| Formula | Theory | Remark | Energy of the highest occupied state relative to the bulk valence-band top [eV] | Energy of the lowest empty state relative to the bulk conduction-band edge [eV] |
|---|---|---|---|---|
| Σ25 (710)[001] symmetric tilt grain boundary in diamond-cubic Si | r2SCAN | from thin grains and few k-points, so it can be tenths of an eV off; the cell has a built-in field | -0.22 | 0.04 |